DFT results

indium monosulfide in P-6m2, 2D sheet, 2 layers by LDA → ionization potential 6.23 eV
W2MoSi6 in C222, neutral V_W defect, 36-atom cell, from the pure elements by PBEsol → formation energy 2.45 eV
WC-type NbN in P-6m2, (11-20) surface, 5.9 Å film by PBE (remark: doubtful: it includes the strain energy of another functional's geometry) → specific surface energy 2.92 J/m2
tungsten digermanide in I4/mmm, (001) surface plane, 4.1 Å film by PBE → electronic DOS in a window of about ±0.2 eV centered on the Fermi energy 1.197 states/eV per atom